Task: estimate the HISS result for V_O near the a-ZrO2/a-SiO2 interface (0.3 Å into the amorphous ZrO2 from interface 1, total charge 0, reaction: the O vacancy + H2 → 2 H on its cations) (remark: one path at one site in one model; the H2 is bound to the site; not checked against measurements).
Answer: energy of the transition state relative to the neutral site alone and H2 in the gas 0.72 eV and energy of the final state relative to the neutral site alone and H2 in the gas -0.77 eV